formula  symmetry  system  functional  distance from W to its nearest atom (in the bulk, charge 0) [Å]  Löwdin charge of W (in the bulk, charge 0) [e]  Hirshfeld moment of W (in the bulk, charge 0) [μB]  relaxation volume (in the bulk, charge 0) [Å³]
Si  Fd3̄m  W substituting for Si at the 90° Shockley partial, Burgers vector 1/6⟨112⟩, line along ⟨110⟩, glide plane (111), core structure: glide set, with the double-period reconstruction, one defect per 15.4 Å of line  r²SCAN  2.44  0.45  1.46  6.2